At the ωB97M-V/SMD//B3LYP-D4 level, the first transition state in the aqueous cleavage of the Si-Si bond of Si(OH)3-Si(OH)3 (a cluster model of silicon) by water (3 further explicit waters, in pure water, associative path; at this point: Si-O forms and 2 H transfers) shows a Si-Si Wiberg bond order (bond to the leaving group) of 0.79, an intrinsic atomic orbital charge on the central Si of 1.44 e, an intrinsic atomic orbital charge on the leaving Si of 1.42 e and a Si-O Wiberg bond order (forming bond) of 0.47. According to ωB97M-V/SMD//B3LYP-D4, the first transition state in the aqueous cleavage of the Si-Si bond of SiH-Si at a corner of a ten-atom cage cut from silicon and capped with H, as on a (111) face (a cluster model of silicon) by water (helped by H3PO4) (3 further explicit waters, etchant at 1 mol/L, associative path; at this point: Si-O forms and H transfer) has a Si-Si Wiberg bond order (bond to the leaving group) of 0.96, an intrinsic atomic orbital charge on the central Si of 0.55 e, an intrinsic atomic orbital charge on the leaving Si of 0.20 e and a Si-O Wiberg bond order (forming bond) of 0.52. According to ωB97M-V/SMD//B3LYP-D4, TS1 for hydrolysis of the Si-Si bond of the Si cluster model Si(OH)3-Si(SiH3)3 in water (3 further explicit waters, in pure water, associative path; at this point: Si-O forms) has a Si-Si Wiberg bond order (bond to the leaving group) of 0.87, an intrinsic atomic orbital charge on the central Si of 1.55 e, an intrinsic atomic orbital charge on the leaving Si of -0.25 e and a Si-O Wiberg bond order (forming bond) of 0.21. At the ωB97M-V/SMD//B3LYP-D4 level, the third transition state in the aqueous cleavage of the Si-Si bond of SiHF2-SiH3 (a cluster model of silicon) by HF2⁻ with NH4⁺ (3 further explicit waters, etchant at 1 mol/L, its parts already together, associative path; at this point: Si-Si breaks) shows a Si-Si Wiberg bond order (bond to the leaving group) of 0.25, an intrinsic atomic orbital charge on the central Si of 1.71 e and an intrinsic atomic orbital charge on the leaving Si of -0.19 e. According to ωB97M-V/SMD//B3LYP-D4, the second intermediate in the aqueous oxidation of the Si-Si bond of Si(OH)3-SiH(SiH3)2 (a cluster model of silicon) by H2O2 (3 further explicit waters, etchant at 1 mol/L, multistep oxidation; at this point: adduct) has a Si-Si Wiberg bond order (bond to the leaving group) of 0.85, an intrinsic atomic orbital charge on the central Si of 1.51 e and an intrinsic atomic orbital charge on the leaving Si of -0.06 e. At the ωB97M-V/SMD//B3LYP-D4 level, the third transition state in the aqueous cleavage of the Si-Si bond of SiF2-Si on an edge of a ten-atom cage cut from silicon and capped with H, as on a (100) face (a cluster model of silicon) by NH2O⁻ (3 further explicit waters, etchant at 1 mol/L, associative path; at this point: H transfer) shows a Si-Si Wiberg bond order (bond to the leaving group) of 0.75, an intrinsic atomic orbital charge on the central Si of 1.32 e and an intrinsic atomic orbital charge on the leaving Si of -0.12 e. At the ωB97M-V/SMD//B3LYP-D4 level, the second transition state in the aqueous cleavage of the Si-Si bond of SiHF2-SiH3 (a cluster model of silicon) by acid hydrolysis with H3O⁺ (3 further explicit waters, etchant at 1 mol/L, associative path; at this point: Si-Si breaks and H transfer) shows a Si-Si Wiberg bond order (bond to the leaving group) of 0.37, an intrinsic atomic orbital charge on the central Si of 1.65 e and an intrinsic atomic orbital charge on the leaving Si of -0.13 e.